Compound & Space group & System & Theory & Theoretical E$_{g}$ (direct) [eV] \\
\hline
Al$_{2}$InN$_{3}$ & P-3m1 & - & hybrid DFT (HSE06) & 4.237 \\
Ge$_{2}$S$_{3}$Se & Pm & ε$_{biax}$ = +2% in the (100) plane, all other strains zero & B1WC & 1.280 \\